{"compound": "C10H6N8", "space_group": "P21/c", "method": "r2SCAN+rVV10", "C 2p orbital occupancy per atom": 2.4, "band center ε_2p − E_VBM of occupied C states [eV]": -5.83, "H 1s orbital occupancy per atom": 0.7, "band center ε_1s − E_VBM of occupied H states [eV]": -6.43, "N 2p orbital occupancy per atom": 3.2, "band center ε_2p − E_VBM of occupied N states [eV]": -4.35}
{"compound": "La2PdPt6B", "space_group": "#166", "method": "r²SCAN", "Pt 5d orbital occupancy per atom": 8.9, "Pt 5d-band center vs. EF (occupied states) [eV]": -3.20, "B 2p orbital occupancy per atom": 2.6, "B 2p-band center vs. EF (occupied states) [eV]": -5.29}
{"compound": "TiNi3Ga2", "space_group": "P-3m1", "method": "r²SCAN", "Ga 4p orbital occupancy per atom": 2.6, "Ga 4p-band center vs. EF (occupied states) [eV]": -4.13}
{"compound": "C15H13ClNO2PSe", "space_group": "#2", "method": "r2SCAN+rVV10", "C 2p orbital occupancy per atom": 2.8, "band center ε_2p − E_VBM of occupied C states [eV]": -4.85, "H 1s orbital occupancy per atom": 0.7, "band center ε_1s − E_VBM of occupied H states [eV]": -5.63, "P 3p orbital occupancy per atom": 1.9, "band center ε_3p − E_VBM of occupied P states [eV]": -6.25}
{"compound": "Ba4GeSI2", "space_group": "#10", "method": "r2SCAN+rVV10", "Ba 5p orbital occupancy per atom": 6.0, "Ba 5p-band center vs. EF (occupied states) [eV]": -14.18, "Ge 4s orbital occupancy per atom": 1.7, "Ge 4s-band center vs. EF (occupied states) [eV]": -6.80, "Ge 4p orbital occupancy per atom": 4.5, "Ge 4p-band center vs. EF (occupied states) [eV]": -0.57}
{"compound": "Al(OH)2Cl·2H2O", "space_group": "C2/c", "method": "r2SCAN+rVV10", "Cl 3p orbital occupancy per atom": 5.6, "band center ε_3p − E_VBM of occupied Cl states [eV]": -0.54}
{"compound": "CdBeBr4", "space_group": "#112", "method": "r2SCAN+rVV10", "Cd 4d orbital occupancy per atom": 10, "band center ε_4d − E_VBM of occupied Cd states [eV]": -7.11, "Br 4p orbital occupancy per atom": 5.4, "band center ε_4p − E_VBM of occupied Br states [eV]": -1.47}
{"compound": "Li6WP4", "space_group": "#186", "method": "r²SCAN", "W 5d orbital occupancy per atom": 5.0, "band center ε_5d − E_VBM of occupied W states [eV]": -2.92, "P 3p orbital occupancy per atom": 4.3, "band center ε_3p − E_VBM of occupied P states [eV]": -2.02}